Simulation summary

With ωB97M-V//r2SCAN+rVV10, we obtain for the reaction O-H* + Hf(NMe2)4 → O-Hf(NMe2)3* + HNMe2 (Hf(NMe2)4 = tetrakis(dimethylamido)hafnium) at a full inhibitor layer of 2,2,6,6-tetramethyl-3,5-heptanedione (enol) (bound by Hthd + OH* → C11H19O2* + H2O; 1.4 per nm²), less one molecule per cell, on amorphous SiO2 with 4.1 OH/nm² (1.45 nm² periodic slab model) (remark: not checked against measurements; from a constrained structure, not a true saddle; one patch of a glass that a learned potential made; the slab has a lower form) an ETS − E(separated reactants) of -1.06 eV and an activation barrier from the adsorbed state of 0.25 eV.